Simulation summary

[transition-state theory on RPBE//r2SCAN+rVV10] hexagonal wurtzite ZnO(0001) surface hydroxylated with 5.6 bridge-bonded OH per nm², reaction O-ZnMe* + H2O → O-Zn(OH)* + CH4 (co-reactant's ligand exchange; following O-H* + ZnMe2 → O-ZnMe* + CH4; the grafted Zn is bonded to one O and one OH of the surface), surface supercell of 1.08 nm² (remark: r2SCAN+rVV10 missed its lab check on barriers; a lower path may exist; the barrier may be largely the molecule's release from another site; the polar slab has an unscreened field): log10 of the surface reaction rate constant in s⁻¹, starting from the adsorbed state, at 400 °C = 3.0
[transition-state theory on RPBE//r2SCAN+rVV10] otherwise clean Ge(001)-2×1, reaction BCl* → B* + Cl* (decomposition of an adsorbed fragment; the group's Cl moves to a surface Ge atom that is bonded to its site) bridging neighbouring atoms of two dimers in one row (Ge and Ge), 2.56 nm² cell (remark: r2SCAN+rVV10 missed its lab check on barriers; the reference surface relaxed to a lower form; the surface rearranged as it relaxed): base-10 logarithm of the barrier-crossing rate constant in s⁻¹ at 300 °C = 0.5, base-10 logarithm of the barrier-crossing rate constant in s⁻¹ at 400 °C = 2.3, base-10 logarithm of the barrier-crossing rate constant in s⁻¹ at 500 °C = 3.7
[transition-state theory on r2SCAN+rVV10] otherwise adsorbate-free GaAs(110) slab with an applied in-plane strain of −3.0%, reaction CH3* + H* → CH4(g) (recombinative desorption) at two bonded surface atoms (Ga-CH3 and As-H), surface supercell of 1.27 nm² (remark: this method missed its lab check on barriers; a higher saddle may lie on the way): base-10 logarithm of the barrier-crossing rate constant in s⁻¹ at 400 °C = 2.1, base-10 logarithm of the barrier-crossing rate constant in s⁻¹ at 550 °C = 4.1, base-10 logarithm of the barrier-crossing rate constant in s⁻¹ at 700 °C = 5.5
[transition-state theory on r2SCAN+rVV10] hydroxylated m-HfO2(-111) with 2.3 terminal and 2.3 bridging OH per nm², reaction O-H* + SnCl4 → O-SnCl3* + HCl (first ligand exchange), simulation cell of area 1.31 nm² (remark: this method missed its lab check on barriers; a lower path may exist): base-10 logarithm of the forward reaction rate constant (s⁻¹) from the adsorbed complex at 100 °C = -2.4, base-10 logarithm of the forward reaction rate constant (s⁻¹) from the adsorbed complex at 200 °C = 0.9, base-10 logarithm of the forward reaction rate constant (s⁻¹) from the adsorbed complex at 300 °C = 3.0, base-10 logarithm of the forward reaction rate constant (s⁻¹) from the adsorbed complex at 400 °C = 4.5
[transition-state theory on r2SCAN+rVV10] α-cristobalite SiO2(101) with 4.9 single silanols per nm², reaction Ga-O-H* + AlMe3 → Ga-O-AlMe2* + CH4 (next cycle's ligand exchange; following O-H* + GaMe3 → O-GaMe2* + CH4 and then O-GaMe2* + H2O → O-GaMe(OH)* + CH4 and then O-GaMe(OH)* + H2O → O-Ga(OH)2* + CH4; the grafted Ga is bonded to one O and one OH of the surface), 1.63 nm² cell (remark: this method missed its lab check on barriers; the starting surface has a lower form): base-10 logarithm of the forward reaction rate constant (s⁻¹) from the adsorbed complex at 100 °C = 3.7, base-10 logarithm of the forward reaction rate constant (s⁻¹) from the adsorbed complex at 200 °C = 5.7, base-10 logarithm of the forward reaction rate constant (s⁻¹) from the adsorbed complex at 300 °C = 7.0, base-10 logarithm of the forward reaction rate constant (s⁻¹) from the adsorbed complex at 400 °C = 7.9
[transition-state theory on r2SCAN+rVV10] amorphous Ta2O5 with 4.7 OH per nm², reaction O-AlEt2* + H2O → O-AlEt(OH)* + C2H6 (co-reactant's ligand exchange; following O-H* + AlEt3 → O-AlEt2* + C2H6; the grafted Al is bonded to one O and one OH of the surface), 1.27 nm² cell (remark: this method missed its lab check on barriers; a lower path may exist; one patch of a glass that a learned potential made): log10 of the surface reaction rate constant in s⁻¹, starting from the adsorbed state, at 400 °C = 6.2
[transition-state theory on RPBE//r2SCAN+rVV10] otherwise clean Si0.5Ge0.5(001)-2×1, strained to the lattice of Si (−2.0%), reaction In(CH3)2* → InCH3* + CH3* (decomposition of an adsorbed fragment; the group's CH3 moves to a surface Si atom that is three or more bonds from its site, and its In atom bonds to a surface Si atom that is two bonds from its site) at the two atoms of one dimer (Si-In(CH3)2 and Si-CH3), 2.36 nm² cell (remark: r2SCAN+rVV10 missed its lab check on barriers; a state with two lone dangling bonds may have a lower, spin-polarized form; one random arrangement of the alloy): log₁₀ of the first-order rate constant for crossing the barrier from the start of the path, in s⁻¹, at 400 °C = 10.9, log₁₀ of the first-order rate constant for crossing the barrier from the start of the path, in s⁻¹, at 600 °C = 11.2, log₁₀ of the first-order rate constant for crossing the barrier from the start of the path, in s⁻¹, at 800 °C = 11.5, log₁₀ of the first-order rate constant for crossing the barrier from the start of the path, in s⁻¹, at 1000 °C = 11.6
[transition-state theory on r2SCAN+rVV10] otherwise clean GaN(10-10), reaction H* + H* → H2(g) (recombinative desorption) at two top atoms that face each other across a trough (Ga-H and N-H), 1.32 nm² cell (remark: this method missed its lab check on barriers): base-10 logarithm of the barrier-crossing rate constant in s⁻¹ at 700 °C = 6.3, base-10 logarithm of the barrier-crossing rate constant in s⁻¹ at 900 °C = 7.4, base-10 logarithm of the barrier-crossing rate constant in s⁻¹ at 1100 °C = 8.3
[transition-state theory on ωB97M-V//r2SCAN+rVV10] bare InAs(111)B surface in its (2×2) phase, reaction Ga(C2H5)3(g) → Ga(C2H5)2* + C2H5* (dissociative adsorption) at two atoms of one trimer (bare As and bare As), surface supercell of 1.92 nm² (remark: r2SCAN+rVV10 missed its lab check on barriers): log10 of the surface reaction rate constant in s⁻¹, starting from the adsorbed state, at 400 °C = -0.1, log10 of the surface reaction rate constant in s⁻¹, starting from the adsorbed state, at 550 °C = 2.2, log10 of the surface reaction rate constant in s⁻¹, starting from the adsorbed state, at 700 °C = 3.7
[transition-state theory on HSE06-D3(BJ)//r2SCAN+rVV10] (0001) surface of α-Al2O3, hydroxylated with 15.3 bridging OH per nm², reaction O-Si(OEt)3* + H2O → O-Si(OH)(OEt)2* + EtOH (co-reactant's ligand exchange; following O-H* + Si(OEt)4 → O-Si(OEt)3* + EtOH; the grafted Si is bonded to one O of the surface), simulation cell of area 1.37 nm² (remark: r2SCAN+rVV10 missed its lab check on barriers): base-10 logarithm of the forward reaction rate constant (s⁻¹) from the adsorbed complex at 300 °C = -2.8, base-10 logarithm of the forward reaction rate constant (s⁻¹) from the adsorbed complex at 400 °C = -0.8
[transition-state theory on r2SCAN+rVV10] β-phase Si3N4 (0001) surface functionalized with NH2 at 6.0 groups/nm² and NH at 6.0 groups/nm², etch step (*N)SiF3 + HCl(g) + NH3(g) → *NH + NH3(g) + SiClF3(g) (HCl breaking the last Si-N back bond, with NH3 as the proton's relay; once the site has reacted with 2 HF), in-plane cell area of 1.50 nm² (remark: this method missed its lab check on barriers; a higher saddle may lie on the way; a proton is already shared or passed in the adsorbed state; the products lie above the transition state): log10 k (k in s⁻¹, reaction from the adsorbed state, 25 °C) = -9.1, log10 k (k in s⁻¹, reaction from the adsorbed state, 250 °C) = 0.1, log10 k (k in s⁻¹, reaction from the adsorbed state, 600 °C) = 5.0
[transition-state theory on HSE06-D3(BJ)//r2SCAN+rVV10] hydroxylated anatase TiO2(001) with 4.7 terminal OH/nm², reaction O-H* + TiCp2Me2 → O-Ti(C5H5)2Me* + CH4 (first ligand exchange), surface supercell of 1.28 nm² (remark: r2SCAN+rVV10 missed its lab check on barriers): log10 of the surface reaction rate constant in s⁻¹, starting from the adsorbed state, at 100 °C = 8.3, log10 of the surface reaction rate constant in s⁻¹, starting from the adsorbed state, at 200 °C = 9.1, log10 of the surface reaction rate constant in s⁻¹, starting from the adsorbed state, at 300 °C = 9.7, log10 of the surface reaction rate constant in s⁻¹, starting from the adsorbed state, at 400 °C = 10.1